First-principles data

Task: estimate the harmonic transition-state theory on RPBE//rev-vdW-DF2 result for the reaction Ir(cod)(Cp)* + O* → Ir(cod)* + cyclo[CH(O)CHCHCHCH]* on Ir(100) (cod: 1,5-cyclooctadiene) (remark: the path may rise further; the barrier may be too low, as DFT didn't follow the whole path; only an estimate, as no saddle converged).
Answer: log10(kf/s⁻¹) at 200 °C, per site at unit coverages 11.4, log10(kf/s⁻¹) at 300 °C, per site at unit coverages 11.5, log10(kf/s⁻¹) at 400 °C, per site at unit coverages 11.6 and log10 of the reverse rate coefficient in s⁻¹ per surface site at 300 °C, for unit coverages of the reacting species -8.4